{"compound": "Ti4Fe5Al", "space_group": "P4/mmm", "system": "neutral missing Al atom (v_Al), 40-atom cell", "method": "r2SCAN", "largest shift of a host atom [Å]": 0.142}
{"compound": "BaSrAl4O8", "space_group": "P-31m", "system": "neutral Ba self-interstitial (Ba_i), 42-atom cell", "method": "HSE06", "largest shift of a host atom [Å]": 3.042}
{"compound": "Ca2ScPd4Ge3", "space_group": "P-4m2", "system": "neutral N in an interstitial position (N_i), 30-atom cell", "method": "r2SCAN", "largest shift of a host atom [Å]": 1.165}
{"compound": "Cu2FeSnS4", "space_group": "P-42m", "system": "neutral Sn self-interstitial (Sn_i), 32-atom cell", "method": "PBEsol", "largest shift of a host atom [Å]": 1.869}
{"compound": "V2SnO6", "space_group": "P-31m", "system": "neutral Sn interstitial, 27-atom cell", "method": "r2SCAN", "largest shift of a host atom [Å]": 0.386}
{"compound": "Zr2TiS6", "space_group": "P-3m1", "system": "neutral Cu in an interstitial position (Cu_i), 36-atom cell", "method": "r²SCAN+D3(BJ)", "largest shift of a host atom [Å]": 0.109}
{"compound": "RbScCr2O8", "space_group": "C2/m", "system": "neutral H in an interstitial position (H_i), 48-atom cell", "method": "r2SCAN", "largest shift of a host atom [Å]": 0.283}
{"compound": "VSiSb", "space_group": "P4/nmm", "system": "neutral N interstitial, 24-atom cell", "method": "r2SCAN", "largest shift of a host atom [Å]": 0.127}
{"compound": "La2RhSi3", "space_group": "P6/mmm", "system": "neutral Si self-interstitial (Si_i), 24-atom cell", "method": "r2SCAN", "largest shift of a host atom [Å]": 2.197}
{"compound": "LaZnF5", "space_group": "C2/c", "system": "neutral missing F atom (v_F) (site 1 of 3), 28-atom cell", "method": "HSE06", "largest shift of a host atom [Å]": 0.168}
{"compound": "RhCo6Ni2Al3", "space_group": "Fmmm", "system": "neutral N in an interstitial position (N_i), 36-atom cell", "method": "r2SCAN", "remark": "doubtful: the cells may differ in a second way, such as a distortion that only some of them made, so their differences needn't come from the stated change", "largest shift of a host atom [Å]": 0.261}
{"compound": "RbAgInCl6", "space_group": "C2", "system": "neutral In self-interstitial (In_i), 27-atom cell", "method": "PBEsol", "largest shift of a host atom [Å]": 4.204}
{"compound": "InGa3Se4Te2", "space_group": "Cm", "system": "neutral F in an interstitial position (F_i), 30-atom cell", "method": "r2SCAN", "largest shift of a host atom [Å]": 0.475}
{"compound": "Ca2Cu3AlGe4", "space_group": "P-4m2", "system": "neutral Ge antisite on the Cu site (Ge_Cu) (8-fold site), 30-atom cell", "method": "r2SCAN", "largest shift of a host atom [Å]": 0.141}
{"compound": "PdS", "space_group": "P-3m1", "system": "neutral O in an interstitial position (O_i), under +2% of biaxial strain in the (0001) plane, 36-atom cell", "method": "PBEsol", "largest shift of a host atom [Å]": 0.728}
{"compound": "Pt5B2", "space_group": "P-1", "system": "neutral Pt interstitial, 28-atom cell", "method": "r2SCAN", "remark": "doubtful: the result may have an error that comes from the set-up or the analysis", "largest shift of a host atom [Å]": 2.118}
{"compound": "In6PAs2Sb3", "space_group": "Cm", "system": "neutral As self-interstitial (As_i), 24-atom cell", "method": "r2SCAN", "largest shift of a host atom [Å]": 0.787}
{"compound": "Ge8SSe7", "space_group": "Cm", "system": "neutral Cu in an interstitial position (Cu_i), 32-atom cell", "method": "r²SCAN+rVV10", "largest shift of a host atom [Å]": 0.735}
{"compound": "KCr5S8", "space_group": "C2/m", "system": "neutral K self-interstitial (K_i), 28-atom cell", "method": "r2SCAN", "remark": "not the ground state", "largest shift of a host atom [Å]": 1.344}
{"compound": "HfTa3Nb2N6", "space_group": "P3m1", "system": "neutral N self-interstitial (N_i), 48-atom cell", "method": "r2SCAN", "largest shift of a host atom [Å]": 0.646}
{"compound": "CsKSiH6", "space_group": "F-43m", "system": "neutral K self-interstitial (K_i), 72-atom cell", "method": "r2SCAN", "largest shift of a host atom [Å]": 0.193}
{"compound": "TiSiO4", "space_group": "F-43m", "system": "neutral Li in an interstitial position (Li_i), 24-atom cell", "method": "r2SCAN", "largest shift of a host atom [Å]": 0.061}
{"compound": "FeCl4", "space_group": "Cmmm", "system": "neutral Fe self-interstitial (Fe_i), 30-atom cell", "method": "r²SCAN+rVV10", "largest shift of a host atom [Å]": 0.450}
{"compound": "AuInTe2", "space_group": "Pbcn", "system": "neutral Li in an interstitial position (Li_i), 32-atom cell", "method": "r²SCAN+D3(BJ)", "largest shift of a host atom [Å]": 0.503}